Simulation summary

## isolated system of two neutral iron atoms, lowest state found, head-on (180° c.m. scattering), c.m. energies
scalar-relativistic PBE0 results
remark: not checked against measurements
distance of closest approach at 1000 eV: 0.514 angstrom
distance of closest approach at 3000 eV: 0.3597 angstrom

## isolated neutral Mg–Ar diatomic system, lowest state found, head-on (180° c.m. scattering), c.m. energies
scalar-relativistic r2SCAN results
remark: not checked against measurements
distance of closest approach at 1000 eV: 0.4092 angstrom
distance of closest approach at 3000 eV: 0.2467 angstrom